Task: estimate the r2SCAN result for O7 P2 Pu1 (Pa-3).
Answer: net moment 0.4 μB/atom